| formula | case | functional | remark | oxygen K-edge XAS onset (0.25 Mb cross-section threshold) [eV] | spectral centroid Ec of the oxygen K-edge absorption in the range 528 to 548 eV [eV] | position of the 1st of 3 absorption peaks at the O K edge [eV] | energy position of oxygen K-edge XANES peak 2 of 3 [eV] | energy position of peak 3 of 3 in the O K-edge absorption spectrum [eV] |
|---|---|---|---|---|---|---|---|---|
| amorphous InGaZnO₄ generated with a cooling rate of 270 K/ps | O atom (neighbours In at 2.18 Å (which has 5 O), In at 2.22 Å (5 O), In at 2.26 Å (6 O), In at 2.27 Å (5 O)), defect-free, quenched sample 8, 1 eV broadening, energy scale calibrated to ZnO's measured peak | r²SCAN with half a core hole | such values missed their lab check; a learned potential made the glass | 531.14 | 538.14 | 533.1 | 537.5 | 547.0 |
| Ga-Zn-O in the amorphous phase (Ga:Zn at. ratio 1:5) | O atom (neighbours Ga at 1.82 Å (which has 4 O), Zn at 1.99 Å (4 O), Zn at 2.07 Å (4 O), Zn at 2.10 Å (4 O)), defect-free, quenched sample 5, 1 eV broadening, energy scale calibrated to ZnO's measured peak | r²SCAN with a full core hole | such values missed their lab check; a learned potential made the glass | 532.43 | 538.70 | 534.9 | 538.1 | 544.0 |
| amorphous In-Ga-Zn oxide (In:Ga:Zn = 3:2:1) | O atom (neighbours Zn at 1.91 Å (which has 4 O), In at 2.16 Å (5 O), In at 2.24 Å (6 O), In at 2.33 Å (6 O)), defect-free, quenched sample 2, 1 eV broadening, energy scale calibrated to ZnO's measured peak | r²SCAN with a full core hole | such values missed their lab check; a learned potential made the glass | 532.01 | 538.30 | 533.7 | 538.3 | 546.5 |